DFT results

Zn2InSbTe2 [Imm2, no. 44]
functional: r²SCAN+rVV10
net magnetic moment μ: 0.00 μ_B/atom